First-principles data

reaction MoH2Cp2(g) + 5 HCHO(g) → Mo(s) + 5 C2H2(g) + 5 CO(g) + 6 H2(g) | optB88-vdW//rev-vdW-DF2 (remark: this method missed its lab check, putting depositions too far uphill) | electronic reaction energy ΔEr 12.21 eV | free energy change of the reaction at 200 °C, 1 bar of each gas 3.94 eV | free energy change of the reaction at 300 °C, 1 bar of each gas 2.49 eV | free energy change of the reaction at 400 °C, 1 bar of each gas 1.03 eV
the reaction Ru(CH3)Cp(CO)2(g) + CH3CH2OH(g) → Ru(s) + CpH(g) + CH3CHO(g) + 2 CO(g) + CH4(g) | RPBE//rev-vdW-DF2 (remark: this method missed its lab check, putting depositions too far uphill) | electronic reaction energy ΔEr 1.47 eV | free energy change of the reaction at 200 °C, 1 bar of each gas -0.87 eV | free energy change of the reaction at 300 °C, 1 bar of each gas -1.30 eV | free energy change of the reaction at 400 °C, 1 bar of each gas -1.72 eV